DFT results

At the optB88-vdW level, a LiGaSe$_2$(11$\bar{2}$0) slab (R3m) (10.1 Å film) (remark: doubtful: it includes the strain energy of another functional's geometry) shows a γ$_{surf}$ of 0.41 J/m².
At the DFT (PBEsol) level, a cubic Ti$_2$C(0 0 1) slab (8.6 Å film) (remark: doubtful: it includes the strain energy of another functional's geometry) shows a γ$_{surf}$ of 2.14 J/m².
According to DFT (PBE), a GaAl$_3$(1 0 0) slab (P2$_1$/m) (13.3 Å film) has a γ$_{surf}$ of 0.63 J/m².
At the DFT (PBE) level, the (100) surface of IrNiSi2 (Pmn21) (7.0 Å film) shows a γ$_{surf}$ of 1.98 J/m².
According to DFT (r2SCAN), an AgCuAl(1 0 0) slab (Imm2) (9.1 Å film) has a γ$_{surf}$ of 1.46 J/m².
At the PW91 level, a WMoSi$_2$(10$\bar{1}$0) slab (P$\bar{3}$m1) (5.4 Å film) (remark: doubtful: it includes the strain energy of another functional's geometry) shows a γ$_{surf}$ of 2.04 J/m².
According to DFT (r2SCAN), a ZrTi$_2$NbN$_4$(11$\bar{2}$0) slab (R3m) (7.7 Å film) (remark: doubtful: it includes the strain energy of another functional's geometry) has a γ$_{surf}$ of 2.66 J/m².
According to PET-OMat-S (machine-learned potential), a CsCrS$_2$(11$\bar{2}$0) slab (R$\bar{3}$m) (5.5 Å film) has a γ$_{surf}$ of 0.24 J/m².
At the MEAM (force field) level, a MnFe$_2$Co$_2$(0 0 1) slab (C2/m) (13.6 Å film) shows a γ$_{surf}$ of 2.18 J/m².
According to PET-OMat-S+D3(BJ) (machine-learned potential), the (100) surface of InAlP2 (P-4m2) (6.0 Å film) has a γ$_{surf}$ of 0.99 J/m².
According to DFT (PBE), a CaSeO$_3$(1 1 0) slab (Pnma) (5.2 Å film) has a γ$_{surf}$ of 0.27 J/m².
According to EAM (force field), a TiMo(0 1 0) slab (Cmmm) (7.0 Å film) has a γ$_{surf}$ of 1.76 J/m².
According to DFT (PBEsol), a MgCd$_2$HgSe$_4$(0 1 0) slab (Cm) (4.3 Å film) has a γ$_{surf}$ of 0.29 J/m².
According to DFT (r2SCAN), a TiNbN$_2$(0 0 1) slab (I4$_1$/amd) (8.6 Å film) has a γ$_{surf}$ of 1.41 J/m².
According to DFT (PBEsol), the (110) surface of rock-salt YBi (Fm-3m) (8.8 Å film) has a γ$_{surf}$ of 1.03 J/m².
According to DFT (PBE), a NiAs-type CrSb(11$\bar{2}$0) slab (8.0 Å film) has a γ$_{surf}$ of 1.02 J/m².